crystal; space group; case; functional; remark; result; experimental value
Si2GeSn; R3m; +1% uniaxial strain along [0001]; DFT (PBE); -; theoretical band gap 0.00 eV; -
TiSiO4 (titanium orthosilicate); P2; (010) biaxial strain, ε∥ = +3%, ε⊥ = 0; DFT (PBE); -; "mean distance to the nearest neighbour 1.699 Å; shortest distance from Si to its first shell of neighbours 1.645 Å; longest distance from Si to its first shell of neighbours 1.651 Å"; -
ZrOSe; P2_13; -; DFT (PBE); -; volume 16.9 Å³ per atom; -
Pb6SSe3Te2; Pm; -; LAK; doubtful; mean electron mass 0.17 electron masses; -
geikielite (MgTiO3); R-3; -; r²SCAN+rVV10; -; theoretical smallest direct gap 4.044 eV; band gap 3.7 eV (298 K)
HfZrGe2O8; Cmm2; -; MACE-MPA-0+D3(BJ) (machine-learned potential); -; energy of formation -2.69 eV per atom; -
ordered Cd0.75Zn0.25Te; P3m1; -; PET-OMat-S (machine-learned potential); -; elastic constant C44 12.70 GPa; -
ScB7N8; P-6m2; -; PET-OMAD-S (machine-learned potential); doubtful: it includes the strain energy of another functional's geometry; energy of formation -0.43 eV per atom; -
WS2 (tungsten disulphide); -; two-dimensional (2D) nanosheet, +3.2% in-plane uniaxial strain perpendicular to the shortest lattice vector, other dimensions fixed; DFT (PBE); -; "mean distance to the nearest neighbour 2.423 Å; height between the outermost atoms 3.108 Å; shortest distance from W to its first shell of neighbours 2.423 Å; longest distance from W to its first shell of neighbours 2.447 Å"; -
ordered Ga0.5Al0.5P; R3m; -; SevenNet-l3i5 (machine-learned potential); -; volume 20.8 Å³ per atom; -
ordered InSe0.75S0.25; P3m1; -; PBE+D3; -; energy of formation -0.56 eV per atom; -
Co-Au-Ga-Al compound CoAuGa2Al2; R-3m; -; PW91; -; density of states within about 0.2 eV of the Fermi level 0.513 states/eV per atom; -
In4NPAs2; R3m; -; PET-OMat-S (machine-learned potential); -; "shear modulus (Hill average) 26.07 GPa; Young's modulus (Hill average) 68.04 GPa; elastic constant C11 92.32 GPa; elastic constant C12 40.01 GPa; elastic constant C13 35.58 GPa; elastic constant C33 117.7 GPa"; -
Cd-Bi compound Cd2Bi; P6/mmm; -; DFT (r2SCAN); without LO-TO splitting; top optical phonon 130 cm⁻¹; -
Sc2LuAlO6; R3; -; SevenNet-0 (machine-learned potential); -; volume 11.5 Å³ per atom; -
yttrium scandium aluminum nitride (YScAlN3); C2/m; under 3 GPa; SCAN; -; hole mass (harmonic mean over directions) 0.422 m_e; -